Computed values

Task: estimate the r2SCAN+U + SOC result for hole carriers in CoInTeO6 (space group P312).
Answer: Seebeck coefficient S at T = 600 K and doping concentration 1e+18 cm⁻³ 815 μV K⁻¹, Seebeck coefficient S at T = 600 K and doping concentration 1e+19 cm⁻³ 617 μV K⁻¹, Seebeck coefficient S at T = 600 K and doping concentration 1e+20 cm⁻³ 419 μV K⁻¹ and Seebeck coefficient S at T = 600 K and doping concentration 1e+21 cm⁻³ 227 μV K⁻¹

Q: What does r2SCAN + SOC give for n-type carriers in CaCd2As2 (space group P-3m1) (remark: The undoped crystal's own electrons and holes change the coefficient by 10 μV/K or more up to 10¹⁸ per cm³ at 900 K, and the second set's often at heavier doping and lower temperature too. Those values hang on the gap, and on giving electrons and holes the same relaxation time. r2SCAN usually makes a gap too narrow. HSE06 gives these bands a gap of 0.87 eV)?
A: The Seebeck coefficient S at T = 600 K and doping concentration 1e+18 cm⁻³ is -331 μV K⁻¹, the Seebeck coefficient S at T = 600 K and doping concentration 1e+19 cm⁻³ is -176 μV K⁻¹ and the Seebeck coefficient S at T = 600 K and doping concentration 1e+20 cm⁻³ is -88 μV K⁻¹.

Task: estimate the HSE06 + SOC result for hole carriers in Tl2AlF5 (space group Cmcm).
Answer: Seebeck coefficient S at T = 600 K and doping concentration 1e+18 cm⁻³ 628 μV K⁻¹, Seebeck coefficient S at T = 600 K and doping concentration 1e+19 cm⁻³ 430 μV K⁻¹, Seebeck coefficient S at T = 600 K and doping concentration 1e+20 cm⁻³ 239 μV K⁻¹ and Seebeck coefficient S at T = 600 K and doping concentration 1e+21 cm⁻³ 86 μV K⁻¹

Task: estimate the HSE06 + SOC result for n-type carriers in Li10B14O25Cl2 (space group F23).
Answer: Seebeck coefficient S at T = 600 K and doping concentration 1e+18 cm⁻³ -617 μV K⁻¹, Seebeck coefficient S at T = 600 K and doping concentration 1e+19 cm⁻³ -419 μV K⁻¹, Seebeck coefficient S at T = 600 K and doping concentration 1e+20 cm⁻³ -224 μV K⁻¹ and Seebeck coefficient S at T = 600 K and doping concentration 1e+21 cm⁻³ -38 μV K⁻¹

Task: estimate the HSE06 + SOC result for holes in SrLaCuTe2S (space group Cmcm).
Answer: Seebeck coefficient S at T = 600 K and doping concentration 1e+18 cm⁻³ 529 μV K⁻¹, Seebeck coefficient S at T = 600 K and doping concentration 1e+19 cm⁻³ 335 μV K⁻¹, Seebeck coefficient S at T = 600 K and doping concentration 1e+20 cm⁻³ 172 μV K⁻¹ and Seebeck coefficient S at T = 600 K and doping concentration 1e+21 cm⁻³ 67 μV K⁻¹

Q: What does HSE06 + SOC give for holes in Cu2HgSnTe4 (space group I-42m)?
A: The Seebeck coefficient S at T = 600 K and doping concentration 1e+18 cm⁻³ is -54 μV K⁻¹, the Seebeck coefficient S at T = 600 K and doping concentration 1e+19 cm⁻³ is 224 μV K⁻¹, the Seebeck coefficient S at T = 600 K and doping concentration 1e+20 cm⁻³ is 149 μV K⁻¹ and the Seebeck coefficient S at T = 600 K and doping concentration 1e+21 cm⁻³ is 55 μV K⁻¹.

Task: estimate the DFT-HSE06 result for holes in NdCuOTe (space group P4/nmm).
Answer: Seebeck coefficient S at T = 600 K and doping concentration 1e+18 cm⁻³ 664 μV K⁻¹, Seebeck coefficient S at T = 600 K and doping concentration 1e+19 cm⁻³ 466 μV K⁻¹, Seebeck coefficient S at T = 600 K and doping concentration 1e+20 cm⁻³ 270 μV K⁻¹ and Seebeck coefficient S at T = 600 K and doping concentration 1e+21 cm⁻³ 93 μV K⁻¹

Q: What does r2SCAN + SOC give for electrons in SrCaZnSb2 (space group Cmc21) (remark: The undoped crystal's own electrons and holes change the coefficient by 10 μV/K or more up to 10¹⁹ per cm³ at 600 K and up to 10¹⁹ at 900 K, and the second set's often at heavier doping and lower temperature too. Those values hang on the gap, and on giving electrons and holes the same relaxation time. r2SCAN usually makes a gap too narrow. HSE06 gives these bands a gap of 0.42 eV)?
A: The Seebeck coefficient S at T = 600 K and doping concentration 1e+18 cm⁻³ is -154 μV K⁻¹, the Seebeck coefficient S at T = 600 K and doping concentration 1e+19 cm⁻³ is -266 μV K⁻¹ and the Seebeck coefficient S at T = 600 K and doping concentration 1e+20 cm⁻³ is -111 μV K⁻¹.